At the RPBE level, Ti diffusion along the Σ5 (001) twist grain boundary in bcc Mo (remark: the same calculation in r2SCAN missed its lab check) shows a migration barrier of the pair of substitutional Ti and a vacancy on Mo sites (along [310]) of 1.27 eV, a migration barrier of the pair of substitutional Ti and a vacancy on Mo sites (along [-130]) of 1.27 eV, a migration barrier of the Ti interstitial or interstitialcy (along [310]) of 1.26 eV and a migration barrier of the Ti interstitial or interstitialcy (along [-130]) of 1.26 eV.